Computed values

At the r2SCAN meta-GGA level, one impact of a neutral 25 eV Ar atom on H-terminated Si(100)-(2×1) with 6.8 H per nm² replaced by F (normal incidence, aim point 0.1 Å from the highest-lying Si, line–atom distances 0.59 Å (F, 1.5 Å above top) and 0.10 Å (Si, at top), 0 K slab) (remark: not checked against measurements; one trajectory, not a mean) shows a residual energy change ΔE (relaxed slab and departed species at rest minus unperturbed slab and free projectile) of 3.26 eV.